First-principles data

Calculations on (0001)-oriented wurtzite Al0.67Sc0.33N between short-circuited titanium-terminated TiN(111) electrodes (8 cation planes thick, ordered alloy with zigzag chains of the rarer cation, rock-salt TiN strained to fit the film, abrupt single-domain model, with Sc in place of all the outermost cations at its top interface, polarized toward the top interface) with r2SCAN+rVV10 (remark: the same calculation in HSE06 missed its lab check; the electrode is strained by up to 5.6%) yield an electron barrier (interface that the polarization points away from) of 0.57 eV, an electron barrier (interface that the polarization points toward) of 1.47 eV, a hole barrier (interface that the polarization points away from) of 2.74 eV and a hole barrier (interface that the polarization points toward) of 1.84 eV.
With r2SCAN+rVV10, we obtain for a polar Pca2_1 ZrO2(001) slab between the (110) faces of two molybdenum electrodes shorted together (8 cation planes thick, bcc Mo strained to fit the film, abrupt single-domain model, polarization counted from cubic fluorite, with 1/2 F added for each outermost cation at its top interface, polarized away from the top interface) (remark: the same calculation in HSE06 missed its lab check) an electron barrier (interface that the polarization points away from) of 1.46 eV, an electron barrier (interface that the polarization points toward) of 1.42 eV, a hole barrier (interface that the polarization points away from) of 2.96 eV and a hole barrier (interface that the polarization points toward) of 3.00 eV.